Calculated properties

Formula & Space group & Method & Result \\
\hline
Sr$_{3}$CaAu & Cm & r2SCAN, with independent particles & imaginary refractive index k of the film at 193 nm 1.15; film n at 193 nm 1.02; thickness giving an optical density (OD) of 3 at a wavelength of 193 nm 97 nm \\
MgB$_{9}$N & R$\bar{3}$m & HSE06 & calculated energy band gap 2.39 eV \\
MgGa$_{2}$SiN$_{4}$ & I$\bar{4}$2m & HSE06 & calculated minimum vertical gap between the valence and conduction bands 4.37 eV; calculated electronic band gap E$_{g}$ with SOC included 4.19 eV \\
Ba2YReO6 & Fm-3m & r2SCAN & enthalpy of formation -2.93 eV atom⁻¹ \\
CaCu6In6 & Immm & r2SCAN with the coupling to phonons & Sommerfeld constant from r2SCAN with any spin-orbit coupling correction included 11.96 mJ/(mol K²) \\
HoCu2In & Fm-3m & r2SCAN+rVV10 & crystal density 9.76 g/cc; ΔE vs. competing phases 30 meV per atom; density of states at the Fermi level 0.32 per eV per atom \\
chalcopyrite LiAlTe$_{2}$ & - & r2SCAN's bands fitted to HSE06's (with spin-orbit coupling) & E$_{g}$ of the adopted band structure in HSE06 with spin-orbit interaction 2.89 eV \\
MnNi4 & Cmmm & r2SCAN & bulk elastic modulus 195 GPa \\